Simulation summary

PdSbF6 [Fm-3m], (001) surface, 12.5 Å film; r²SCAN; work function: 6.49 eV
MgZrNi2, (110) film, about 9 Å thick, with In for the outermost Mg; TASK; work function: 3.62 eV
Ag8Y3, (001) surface slab, about 11 Å thick ({210} on the underlying cubic axes), with Cu for the outermost Ag; HSE12s; work function: 3.53 eV
NiTiMg (1 0 0) [P4/nmm], 4.5 Å film; GGA-PBEsol; work function: 3.77 eV
Co3Zn2Ge2, (0001) film, about 13 Å thick (on the ordered crystal's own axes), with Ag for the outermost Zn; r²SCAN; work function: 3.87 eV
Nb3Si2 [P4/mbm], (100) surface, 13.4 Å film; GGA-PBEsol; work function: 4.33 eV
MoTa2HfC4 (0 1 0) [C2/m], 7.9 Å film; HSE; work function: 3.69 eV
SnNi8As2 (0 0 1) [P-1], 12.0 Å film; r2SCAN+rVV10; work function: 4.90 eV
Zn2SrGe2 (1 0 0) [P4/nmm], 4.3 Å film; rev-vdW-DF2; work function: 3.91 eV
Al2Cu3Au2 (0 0 1) [C2/m], 6.3 Å film; r2SCAN+SOC; work function: 4.34 eV
AlRu2Si (1 1 0) [P4/mmm], 4.1 Å film; MS-B86bl; work function: 4.59 eV
hafnium digermanide (1 1 0) [Cmcm], 7.3 Å film; HSE; work function: 3.19 eV